formula	case	method	shortest Ag-O distance (centre to ligand) [Å]	longest Ag-O distance (centre to ligand) [Å]	Ag-N distance (centre to ligand) [Å]	intrinsic atomic orbital charge on the central Ag [e]	Bader charge on the central Ag [e]
gaseous Ag(hfac)(NH3)	hfac: hexafluoroacetylacetonato	PBE0-D3(BJ)	2.149	2.353	2.179	0.66	0.63